| crystal | symmetry | system | theory | remark | dissolution energy of Au with elemental bulk Au and Si as reference states [eV] |
|---|---|---|---|---|---|
| hexagonal NbSi₂ | P6₂22 | Au-for-Si substitution (AuSi) | optB86b-vdW on r2SCAN geometries | not checked against measurements | 1.58 |